First-principles data

Ba2HfSe4 [P2_1/m], tantalum substitutional on hafnium, 1 out of 4 / DFT (r2SCAN) / ΔE_sub: 2.44 eV
(010) Rh5Si3 surface [Pbam], 5.1 Å slab / OFR2 (remark: doubtful: it includes the strain energy of another functional's geometry) / E_surf: 2.12 J/m^2